Simulation summary

With r²SCAN, we obtain for an In atom (bonded to 5 O; 3.23 Å from the defect) at interstitial H (charge -1; as H on metal; nearest metals Ga at 1.7 Å, In at 1.8 Å, Zn at 2.7 Å, In at 3.2 Å and In at 3.3 Å) in amorphous In-Ga-Zn oxide (In:Ga:Zn = 3:1:1) (remark: not checked against measurements; a learned potential made the glass; usually not the lowest form at this charge; without the cell's charged background, about 0.2 eV higher per unit of positive charge; with the core hole its sign may differ) an initial-state In 1s binding energy relative to the average for indium in the defect-free film of 0.33 eV and an initial-state indium 1s core-electron binding energy minus that of the same atom without the defect of -0.05 eV.
With PBEsol ΔSCF on r²SCAN+rVV10 geometries, we obtain for a surface Ga atom (bonded to 3 O, and to C of the adsorbate; 2.4 Å below the adsorbate-free surface's top heavy atom) beside reacted GaEt3 (split into C4H10Ga (on O) and C2H5 (on Ga)) on clean amorphous InGaZnO4 surface (areal coverage of 0.86 per square nanometer) (remark: its lab check passed, but had no case like this; one small patch, and a learned potential made the glass; its calibration, in a metal, may not carry over; other products may be lower) a Ga 2p3/2 binding energy (referenced to the vacuum level of the adsorbate-free surface, calibrated to one measured line) of 1122.54 eV.
Calculations on MoSi2 in I4/mmm with PBEsol on rescaled r²SCAN geometries yield a Fermi-level density of states D(E_F) of the bulk crystal of 0.0801 states/(eV atom).
With r²SCAN+rVV10, we obtain for the antipolar Pbca phase of ZrO2 with 12.5% of the cations replaced by Al, another 6.25% by Ti and 3.12% of the O atoms removed for charge compensation (unstressed, disorder represented by a single Zr26Al4Ti2O62 quasirandom cell) an average Bader charge of Al of 2.59 e, an average Bader charge of Zr of 2.69 e, an average Bader charge of Ti of 2.31 e and an average Bader charge of O of -1.37 e.
Calculations on the reaction O-ZnEt* → O-ZnH* + CH2=CH2 (β-hydride elimination; following O-H* + ZnEt2 → O-ZnEt* + C2H6; the grafted Zn is bonded to one O and one OH of the surface) on hydroxylated wurtzite ZnO(0001), with 5.6 bridging OH per nm² (1.08 nm² cell) with transition-state theory on r²SCAN+rVV10 (remark: not checked against measurements; the polar slab has an unscreened field) yield a log10 of k in 1/s for the activated step at a temperature of 100 °C of -9.0, a log10 of k in 1/s for the activated step at a temperature of 200 °C of -4.5, a log10 of k in 1/s for the activated step at a temperature of 300 °C of -1.6 and a log10 of k in 1/s for the activated step at a temperature of 400 °C of 0.5.
Calculations on the reaction O-H* + TiCl4 → O-TiCl3* + HCl at a full inhibitor layer of aniline (bound by aniline + OH* → C6H6N* + H2O; 2.7 per nm²) on amorphous TiO2 with 4.1 OH/nm² (1.46 nm² supercell) with r²SCAN+rVV10 (remark: one patch of a glass that a learned potential made) yield a transition-state H–Cl distance (reacting atoms) of 1.30 Å, a transition-state Ti–O distance (reacting atoms) of 1.95 Å, a transition-state O–H distance (reacting atoms) of 2.23 Å and a transition-state Ti–Cl distance (reacting atoms) of 3.38 Å.
Calculations on C at a vacancy trap on the Al sublattice of CuAl2 in I4/mcm with PBEsol on rescaled r²SCAN geometries (remark: not checked against measurements) yield a log10 of the vacancy-to-host-atom ratio at which half of the carbon is trapped at 100 °C of -4.0, a log10 of the vacancy-to-host-atom ratio at which half of the carbon is trapped at 400 °C of -2.6 and a log10 of the vacancy-to-host-atom ratio at which half of the carbon is trapped at 800 °C of -1.9.
With GGA-PBEsol, we obtain for a single Mo atom adsorbed on clean InP(110) (with any surface reaction taken into account) (remark: the same calculation in r2SCAN+rVV10 missed its lab check; it reacts with the surface, and a lower structure may well be missing) a binding energy relative to the free atom (positive = bound) of 4.41 eV.